Within r2SCAN meta-GGA, Ti substituting for Ga at a c-type threading screw dislocation (TSD) in hexagonal GaN [P6<sub>3</sub>mc, #186] (Burgers vector [0001], line along [0001], lowest core structure found, one defect per 10.4 Å of line) is found to have a distance from Ti to its nearest atom (at the core, charge +1) of 1.78 Å, a Löwdin charge of Ti (at the core, charge +1) of 1.18 e, a distance of its best site from the core's centre (charge +1) of 1.9 Å and an excess Voronoi volume of its best site in the clean core (charge +1) of -2.9 %.

Ti on Si's site at the Si core of the basal 30° Shockley partial in SiC [P63mc] (4H polytype, Burgers vector 1/3⟨1-100⟩, line along ⟨11-20⟩, glide plane (0001), core structure: glide set, with its core atoms paired along the line, one defect per 12.3 Å of line) was studied in r2SCAN meta-GGA, where its distance from Ti to its nearest atom (in the bulk, charge 0) equals 2 Å, its Löwdin charge of Ti (in the bulk, charge 0) equals 1.18 e and its relaxation volume (in the bulk, charge 0) equals 5.3 Å³.

Within DFT (PBEsol), Ti_W at the 71° mixed 1/2⟨111⟩ dislocation in cubic W [Im-3m, #229] (Burgers vector 1/2⟨111⟩, line along ⟨111⟩, glide plane (110), one defect per 8.2 Å of line) is found to have a distance from Ti to its nearest atom (at the core) of 2.71 Å, a Löwdin charge of Ti (at the core) of 0.34 e, a distance of its best site from the core's centre of 2.4 Å and an excess Voronoi volume of its best site in the clean core of 13.0 %.